Computed values

a-Al2O3 (7.2 OH/nm²), reaction [C2F3O2]* + Mo(CO)6 → [C2F3O2]Mo(CO)5* + CO at a full inhibitor layer of CF3COOH (bound by CF3COOH + OH* → C2O2F3* + H2O; 3.6 per nm²), 1.11 nm² of surface per supercell; r2SCAN+rVV10 (remark: not checked against measurements; an unconfirmed saddle; one patch of a glass that a learned potential made; the slab has a lower form); transition-state energy referenced to the reactants at infinite separation: 0.94 eV; activation barrier from the adsorbed state: 1.57 eV
amorphous SiO2 with 4.1 OH per nm², reaction Ru(tmm)(CO)3 → Ru(tmm)(CO)2* + CO (Ru(tmm)(CO)3 = tricarbonyl(trimethylenemethane)ruthenium) at a full inhibitor layer of butyl(dimethylamino)dimethylsilane (bound by SiMe2(nBu)(NMe2) + H* → SiC6H15* + C2H7N; 2.1 per nm²), less one molecule per cell,, 1.45 nm² cell; r2SCAN+rVV10 (remark: not checked against measurements; one patch of a glass that a learned potential made; the slab has a lower form); transition-state energy referenced to the reactants at infinite separation: 1.15 eV; activation barrier from the adsorbed state: 1.83 eV; ΔE_TS, inhibited minus uninhibited surface, each at its best site: 0.12 eV; reaction energy from the separated reactants to the adsorbed products: 0.91 eV; reaction energy from the separated reactants to the separated products: 1.08 eV
bare tungsten(110), reaction [C2H3O2]* + Hf(NEtMe)4 → NEtMe* + [C2H3O2]Hf(NEtMe)3* (Hf(NEtMe)4 = tetrakis(ethylmethylamido)hafnium) at a full inhibitor layer of acetic acid (bound by AcOH → C2H3O2* + ½ H2; 7.4 per nm²), less one molecule per cell,, 1.48 nm² of surface per supercell; r2SCAN+rVV10 (remark: not checked against measurements; from a constrained structure, not a true saddle); transition-state energy referenced to the reactants at infinite separation: 3.56 eV; activation barrier from the adsorbed state: 4.16 eV
bare ruthenium(0001), reaction RuCpEt(CO)2 → Ru(C5H5)Et(CO)* + CO* (RuCpEt(CO)2 = dicarbonyl(cyclopentadienyl)(ethyl)ruthenium) at a full inhibitor layer of acetylacetone (enol) (bound by Hacac → C5H7O2* + ½ H2; 2.5 per nm²), 1.57 nm² of surface per supercell; rev-vdW-DF2//r2SCAN+rVV10 (remark: not checked against measurements; from a constrained structure, not a true saddle; the inhibitors move aside, over an unknown barrier); transition-state energy referenced to the reactants at infinite separation: 1.00 eV; activation barrier from the adsorbed state: 1.69 eV; ΔE_TS, inhibited minus uninhibited surface, each at its best site: 3.65 eV
TiN(100) (clean surface), reaction MoCp2H2 → C10H11Mo* + H* (by C-H scission, with the H going to the surface's N; MoCp2H2 = bis(cyclopentadienyl)dihydridomolybdenum), 1.16 nm² of surface per supercell; RPBE//r2SCAN+rVV10 (remark: r2SCAN+rVV10 missed its lab check on barriers; a higher saddle may lie on the way; crowded by its periodic images); transition-state energy referenced to the reactants at infinite separation: 1.74 eV
a-Si3N4 with 4.3 NH2/nm² and 4.3 NH/nm², reaction Mo(CO)6 → Mo(CO)5* + CO at a full inhibitor layer of HCOOH (bound by HCOOH + NH2* → CHO2* + NH3; 4.3 per nm²), less one molecule per cell,, 1.16 nm² of surface per supercell; HSE06-D3(BJ)//r2SCAN+rVV10 (remark: not checked against measurements; its edge-sharing tetrahedra may be unusually reactive; one patch of a glass that a learned potential made; the slab has a lower form); transition-state energy referenced to the reactants at infinite separation: 0.63 eV; activation barrier from the adsorbed state: 1.33 eV; ΔE_TS, inhibited minus uninhibited surface, each at its best site: 0.14 eV; reaction energy from the separated reactants to the adsorbed products: -0.10 eV; reaction energy from the separated reactants to the separated products: 0.18 eV
a-HfO2 (6.7 OH/nm²), reaction Hf(NMe2)4 → HfC8H24N4(H)* (in which the surface's O-H bond parts, with what it took from the surface in brackets; Hf(NMe2)4 = tetrakis(dimethylamido)hafnium) at a full inhibitor layer of aniline (bound by aniline + OH* → C6H6N* + H2O; 4.2 per nm²), 1.19 nm² of surface per supercell; optB88-vdW//r2SCAN+rVV10 (remark: not checked against measurements; one patch of a glass that a learned potential made); transition-state energy referenced to the reactants at infinite separation: 0.53 eV; activation barrier from the adsorbed state: 1.50 eV; ΔE_TS, inhibited minus uninhibited surface, each at its best site: 2.80 eV
amorphous Ta2O5 with 4.7 OH per nm², reaction Hf(OiPr)4 → Hf(OiPr)3* + OiPr* (Hf(OiPr)4 = tetraisopropoxohafnium), 1.27 nm² cell; rev-vdW-DF2//r2SCAN+rVV10 (remark: r2SCAN+rVV10 missed its lab check on barriers; crowded by its periodic images; one patch of a glass that a learned potential made; the saddle may be that of another motion; the slab has a lower form); transition-state energy referenced to the reactants at infinite separation: -1.56 eV